Simulation summary

| Compound | Symmetry | Theory | Remark | Formation enthalpy [eV per atom] |
|---|---|---|---|---|
| FrCs4HBr4 | I4/m | AM05 | doubtful: it includes the strain energy of another functional's geometry | -1.5 |